{"compound": "Cs2InH3", "space_group": "P-3m1", "method": "HSEsol", "E_form [eV per atom]": -0.20}
{"compound": "Ra2LaSbO6", "space_group": "Fm-3m", "method": "r2SCAN", "E_form [eV per atom]": -2.81}
{"compound": "CsGaSi3As4", "space_group": "Cm", "method": "r2SCAN", "E_form [eV per atom]": -0.32}
{"compound": "Lu6Co23", "space_group": "Fm-3m", "method": "r2SCAN", "E_form [eV per atom]": -0.16}